| Compound | Symmetry | Method | Formation energy [eV/atom] |
|---|---|---|---|
| ordered KTa0.75Nb0.25O3 | Im-3m, #229 | vdW-DF2 | -3.03 |